Calculated properties

ThRu$_2$Si$_2$ (I4/mmm, tetragonal) by r2SCAN meta-GGA => rigidity modulus 97 GPa, E-modulus 245 GPa
Co$_2$ZrAl (Fm$\bar{3}$m, cubic) by r2SCAN meta-GGA => rigidity modulus 99 GPa, E-modulus 244 GPa
In$_2$Se$_5$ (Cc, monoclinic) by r2SCAN+rVV10 => rigidity modulus 10 GPa, E-modulus 26 GPa
CsTiO$_2$ (I$\bar{4}$2d, tetragonal) by r2SCAN+U => rigidity modulus 27 GPa, E-modulus 70 GPa
Ba4Te3 (R-3m) by r2SCAN+rVV10 => rigidity modulus 11 GPa, E-modulus 28 GPa
Zr$_2$TaPbC$_2$ (P6$_3$/mmc, hexagonal) by r2SCAN meta-GGA => rigidity modulus 93 GPa, E-modulus 234 GPa
Ba2Nb2O5N (P4/mmm) by r2SCAN meta-GGA => rigidity modulus 112 GPa, E-modulus 279 GPa
HgCd4ZnTe2Se4 (C2) by r2SCAN+rVV10 => rigidity modulus 16 GPa, E-modulus 43 GPa
Ir3O7 (P42/mnm) by r2SCAN meta-GGA => rigidity modulus 83 GPa, E-modulus 222 GPa
ZrRe$_{12}$Tc$_{12}$Ge$_4$ (I$\bar{4}$3m, cubic) by r2SCAN meta-GGA => rigidity modulus 59 GPa, E-modulus 166 GPa
Ni$_2$Cu$_2$Zn$_3$Sn (Pn$\bar{3}$m, cubic) by r2SCAN meta-GGA => rigidity modulus 41 GPa, E-modulus 112 GPa
Hf$_4$Ti$_2$Ta$_6$Re$_3$Au$_4$ (Cmmm, orthorhombic) by GGA-PBEsol => rigidity modulus 80 GPa, E-modulus 211 GPa
Os$_3$As$_2$S$_4$ (P2$_1$/c, monoclinic) by r2SCAN meta-GGA => rigidity modulus 125 GPa, E-modulus 305 GPa
SnCN$_2$ (R$\bar{3}$m, rhombohedral) by r2SCAN+rVV10 => rigidity modulus 19 GPa, E-modulus 51 GPa
NdAgCl$_4$ (P$\bar{1}$, triclinic) by r2SCAN+rVV10 => rigidity modulus 9 GPa, E-modulus 24 GPa
GdIn17As6Se36 (P1) by r2SCAN+rVV10 => rigidity modulus 10 GPa, E-modulus 26 GPa